DFT results

* LaMoBO₆ [P2₁, No. 4]: PBE calculated E_g (direct) 3.87 eV
* RbBeSb [P6₃/mmc, No. 194]: HSE06 calculated E_g (direct) 1.52 eV
* Rb3NbSe4 [P-421c]: PBE calculated E_g (direct) 1.89 eV
* Li₂TiGeO₅ [Aem2, No. 39]: HSE06 calculated E_g (direct) 5.82 eV
* Be2C [Fm-3m]: HSE06+D3 calculated E_g (direct) 5.24 eV, density ρ 2.59 g/cm^3; vs measured: density = 2.44 g/cm³ (ceramic, true specific gravity)
* SbBO₃ [P2₁3, No. 198]: PBE calculated E_g (direct) 4.28 eV
* BeB₂O₃F₂ [R3, No. 146]: PBE calculated E_g (direct) 7.80 eV
* PbTiSiO₅ [C2/c, No. 15]: HSE06 calculated E_g (direct) 3.25 eV
* Nb₂Mo₃O₁₄ [Cm, No. 8]: r2SCAN calculated E_g (direct) 1.32 eV
* Cs₃TlTeS [P1̄, No. 2]: HSE06 calculated E_g (direct) 2.58 eV
* RbK₃O₂ [P4̄m2, No. 115]: HSE06 calculated E_g (direct) 3.00 eV
* Ni₂FeTaO₆ [R3, No. 146]: HSE06 calculated E_g (direct) 3.56 eV
* Sr₂CmTaO₆ [P2₁/c, No. 14]: HSE06 calculated E_g (direct) 4.51 eV
* ThTeI₂ [Pnma, No. 62]: HSE06 calculated E_g (direct) 1.65 eV
* Ca₅Mn₄O₁₀ [C2, No. 5]: r²SCAN+U calculated E_g (direct) 1.19 eV
* TaSBr₃ [P1̄, No. 2]: HSE06 calculated E_g (direct) 2.62 eV
* MnB2O4 [Ama2]: r²SCAN+U calculated E_g (direct) 4.57 eV
* Tl₂Cd₃Se₄ [C2/c, No. 15]: HSE06 calculated E_g (direct) 2.25 eV
* OsP₄ (osmium tetraphosphide) [C222₁, No. 20]: HSE06 calculated E_g (direct) 1.78 eV; vs measured: OsP4 (h, triclinic, P-1): band gap = 0.6 eV (powder, 450 to 500 K, thermal gap, twice the resistivity activation energy, resistivity vs temperature)
* Cs2NiI4 [P4/mmm]: HSE06 calculated E_g (direct) 2.52 eV
* CsBe₄As₃ [P4/mmm, No. 123]: HSE06 calculated E_g (direct) 1.34 eV
* defect chalcopyrite cadmium gallium telluride: HSE06 calculated E_g (direct) 1.95 eV
* Ba₃Fe₂O₆ [P1̄, No. 2]: r²SCAN+U calculated E_g (direct) 3.01 eV
* Lu₂InF₇ [Cmmm, No. 65]: HSE06 calculated E_g (direct) 5.67 eV, density ρ 5.93 g/cm^3, signed distance to the hull of all other phases (positive above) 19 meV per atom